Computed values

HSE06 run on Zn2In2O5(11-20) surface in No. 160, Zn2In2O5 termination above Zn2In2O5, from the bulk band edges finished: ionization energy = 6.80 eV
HSE06 run on Ba3(AsO4)2(10-11) surface in No. 166, half a plane of Ba termination above Ba and O, from the bulk band edges finished: ionization energy = 5.61 eV
r2SCAN+U run on MnFeO(BO3) in No. 62, (110) face, half a plane of O termination above B, from the bulk band edges finished: ionization energy = 4.75 eV
r2SCAN run on anti-bixbyite Mg3N2(110) surface, Mg3N termination above 2 N, from the bulk band edges finished: ionization energy = 4.65 eV
r2SCAN run on ordered inverse spinel Zn2SnO4(100) surface in No. 91, half a plane of Zn2O4 termination above ZnSn, from the bulk band edges finished: ionization energy = 6.31 eV; vs expt.: Zn2SnO4 (Fd-3m): ionisation energy 7.94 eV
r2SCAN+U+rVV10 run on Ni2Ge(BO3)2(01-15) surface in No. 148, O termination above NiBO2, from the bulk band edges finished: ionization energy = 5.84 eV
HSE06 run on ZnPdF6(0001) surface in No. 148, half a plane of Zn termination above 3 F, from the bulk band edges finished: ionization energy = 11.59 eV
r2SCAN+rVV10 run on LaYTe3 in Cmcm, (011) surface, ending in Te over Te and Te, from the bulk band edges finished: ionization energy = 5.40 eV
HSE06 run on BaIn2P2(001) surface in No. 11, Ba termination above In, from the bulk band edges finished: ionization energy = 3.61 eV
HSE06 run on C40 CrSi2(10-11) surface in No. 180, half a plane of Si termination above Si, from the bulk band edges finished: ionization energy = 4.64 eV
r2SCAN run on Pb5(PO4)3Cl in P63/m, (10-10) surface, ending in Pb over O, from the bulk band edges finished: ionization energy = 6.30 eV
HSE06 run on Ca2NiRuO6(001) surface in No. 12, half a plane of Ni termination above O, from the bulk band edges finished: ionization energy = 5.31 eV
r2SCAN run on KPO2NH(0001) surface in No. 148, H (out of KH) termination above O, N, P, K (out of KH) and O, from the bulk band edges finished: ionization energy = 6.97 eV
HSE06 run on AgCoS2(01-12) surface in No. 166, S termination above AgCo, from the bulk band edges finished: ionization energy = 5.84 eV
HSE06 run on Ba2MnSi2O7 in C2/c, (010) surface, ending in 2 Ba over 2 O, from the bulk band edges finished: ionization energy = 3.62 eV
r2SCAN run on RbOH(130) surface in No. 36, RbH termination above O, from the bulk band edges finished: ionization energy = 3.51 eV
r2SCAN run on HfGe2O6(11-1) surface in No. 15, O termination above Ge, from the bulk band edges finished: ionization energy = 8.64 eV
r2SCAN+rVV10 run on Cs(C2HO4)(C2H2O4)·2H2O(100) surface in No. 2, H (out of CsH2) termination above HO, from the bulk band edges finished: ionization energy = 6.32 eV
HSE06 run on MgSe2O5(010) surface in No. 60, Mg termination above 3 O, 2 Se, 2 O, 2 O, 2 Se, 3 O, Mg and Mg, from the bulk band edges finished: ionization energy = 7.44 eV
r2SCAN run on Cd2GeAs4(101) surface in No. 62, 2 Cd termination above As, from the bulk band edges finished: ionization energy = 4.46 eV
HSE06 run on Gd3ZnAlS7(10-10) surface in No. 173, half a plane of Zn termination above S, from the bulk band edges finished: ionization energy = 6.41 eV
r2SCAN+U run on CuNi3O4(010) surface in No. 65, O termination above 2 Ni, from the bulk band edges finished: ionization energy = 4.46 eV
HSE06 run on CsSbClF3 in I-42m, (112) surface, ending in half a plane of Cl over Cs, from the bulk band edges finished: ionization energy = 6.41 eV
r2SCAN run on BaCu(PO4)F(010) surface in No. 19, half a plane of O termination above half a plane of O, Cu, O, P, F, BaO, BaO, F, P, O, Cu, 2 O, 2 O and Cu, from the bulk band edges finished: ionization energy = 6.47 eV
HSE06 run on CuGaTeSe(11-1) surface in No. 9, Te termination above Ga, from the bulk band edges finished: ionization energy = 5.23 eV
HSE06 run on BeZnSn2As4(110) surface in No. 121, half a plane of As termination above BeZnAs2, from the bulk band edges finished: ionization energy = 5.35 eV
r2SCAN+U run on monoclinic KCrF3(010) surface, half a plane of K termination above F, from the bulk band edges finished: ionization energy = 2.80 eV
HSE06 run on K2TiF6(10-10) surface in No. 164, K termination above F, from the bulk band edges finished: ionization energy = 9.01 eV
r2SCAN run on TbN in Fm-3m, (210) surface, ending in TbN over TbN, from the bulk band edges (remark: 4f levels left out) finished: ionization energy = 3.33 eV
HSE06 run on ordered CdTe0.5Se0.5(001) surface in No. 115, half a plane of Cd termination above Te, from the bulk band edges finished: ionization energy = 5.58 eV
HSE06 run on SrAl2O4(001) surface in No. 5, Sr termination above O, from the bulk band edges finished: ionization energy = 7.01 eV
r2SCAN+rVV10 run on Sb4Se3S3 in Pmc21, (010) surface, ending in S over Sb, Se, Se and Sb, from the bulk band edges finished: ionization energy = 6.01 eV